First-principles data

* VNb5CN5 [P3m1]: PBEsol formation energy -1.13 eV per atom
* Fe2AlSi [P4/mmm]: r²SCAN formation energy -0.25 eV per atom
* PtCsRbF6 [P312]: HSE06 formation energy -2.21 eV per atom
* Au3AgTa4Zr4 [I4mm]: MACE-MPA-0 (machine-learned potential) formation energy -0.27 eV per atom
* HgMg7O8 [Cmmm]: PBEsol formation energy -2.42 eV per atom
* SnTiTe [P4/nmm]: rSCAN (remark: doubtful: it includes the strain energy of another functional's geometry) formation energy -0.45 eV per atom
* YLiTe2 [R3m]: HSE06+D3(BJ) formation energy -1.16 eV per atom
* NbAu3Se3Te [R3m]: r2SCAN+D3(BJ)-ATM formation energy -0.34 eV per atom
* GaAgZr6 [Pm-3]: rSCAN formation energy -0.20 eV per atom
* Mg2Cd5Te7 [Imm2]: vdW-DF2 formation energy -0.59 eV per atom
* Ca2BaF6 [Immm]: r²SCAN formation energy -4.17 eV per atom
* Sn4S3Se [P4/mmm]: MACE-MPA-0 (machine-learned potential) formation energy -0.41 eV per atom
* CoTa2P [Amm2]: PBEsol formation energy -0.69 eV per atom
* SnCo2Ge2 [P-3m1]: r²SCAN formation energy 0.12 eV per atom
* Zn4HgSSe4 [R3m]: LDA (remark: doubtful: it includes the strain energy of another functional's geometry) formation energy -0.56 eV per atom
* In5GaSb6 [C222]: PET-MAD-S 1.6 (machine-learned potential) formation energy -0.23 eV per atom